HSE06-D3(BJ)//r²SCAN+rVV10 gives the etch step (*O)3Si(NH2) + HCl(g) → (*O)3SiCl + NH3(g) (HCl replacing NH2) on α-cristobalite SiO2(101) with 4.9 NH2 per nm² (1.63 nm² cell) (remark: the saddle covers only a later part of the step; the surface is metastable, as it has a lower form) a calculated electronic band gap of the thin slab in the transition structure, with surface states included of 5.41 eV.